According to rev-vdW-DF2, the band of the C-H stretch of CH bonded to two C and Hf (4 modes per cell) at the reacting site after the step O-H* + Hf(MeCp)2Me(OMe) → O-Hf(MeCp)Me(OMe)* + MeCpH on α-cristobalite SiO<sub>2</sub>(101) surface with 4.9 single silanol groups per nm² (1.6 nm² cell) (remark: not checked against measurements; the product may have lower forms) has an infrared intensity I<sub>⊥</sub> (per cell, field perpendicular to the surface plane) of 24 km/mol.